First-principles data

With r2SCAN+rVV10, we obtain for the band of the O-H stretch of hydrogen-bonded OH bonded to Si (the highest in wavenumber of 3 such; one mode per cell) at the reacting site after the step O-SiMe3* + Sn(NMe2)4 → O-Sn(NMe2)3* + SiMe3(NMe2) (earlier: SiMe3(NMe2) binds at O-H and loses NMe2 as HNMe2) on α-cristobalite SiO2(101) with 4.9 single silanols per nm² (1.6 nm² cell) (remark: such values missed their lab check in r2SCAN+rVV10; the product may have lower forms; rough for a hydrogen-bonded group) a band position with Morse anharmonic correction of 3387 cm^-1.